r2SCAN meta-GGA gives Ba on Hf's site next to a vacancy of O in monoclinic HfO2 [P21/c] (on the O site with 3 Hf neighbours at a mean 2.08 Å, net spin 1 μB at charge +1 and 0 μB at charge 0) (remark: one charge is never the lowest (negative U)) a mass-weighted displacement ΔQ between the charge states (+1/0) of 2.72 amu^½ Å and a largest displacement of an atom between the charge states (+1/0) of 0.24 Å.
r2SCAN meta-GGA gives carbon at the oxygen position paired with an oxygen vacancy (CO–VO) in α-Al2O3 [R-3c] (net spin 1 μB at charge +1 and 0 μB at charge 0, in a metastable form at charge +1) a mass-weighted displacement ΔQ between the charge states (+1/0) of 1.45 amu^½ Å and a largest displacement of an atom between the charge states (+1/0) of 0.13 Å.